Calculated properties

Within r2SCAN, Mo at the symmetric Σ9 (221)[1-10] tilt GB in Cu (fcc) (Cu-site substitution, solute areal density 2.61 nm⁻²) is found to have a d<sub>min</sub>(Mo-Cu) of 2.44 angstrom, a net Bader charge of the Mo solute atom of 0.62 e and an expansion normal to the boundary relative to the clean boundary of 0.07 angstrom.